crystal & case & method & remark & result \\
\hline
an O vacancy with added N near the interface of amorphous SiO2 on amorphous InGaZnO4 & 1.3 Å into the amorphous InGaZnO4 from interface 1 & HSE06 & one site in one model; one charge is only metastable; the glass itself may hold the carrier; the passivant doesn't stay bonded at the defect; includes a wider rearrangement of the stack; an unsure charge correction; this method missed its lab check & Fermi level above the amorphous InGaZnO4 VBM at which charge states +4 and +3 have equal formation energy 2.68 eV \\
V_O + N near the interface of a-Al2O3 on a-InGaZnO4 & at a depth of 6.6 Å in amorphous InGaZnO4 from interface 2 & r2SCAN & one site in one model; a metastable level in HSE06; the glass itself may hold the carrier; includes a wider rearrangement of the stack; the same calculation in HSE06 missed its lab check & Fermi level above the amorphous InGaZnO4 VBM at which charge states 0 and -1 have equal formation energy 0.35 eV \\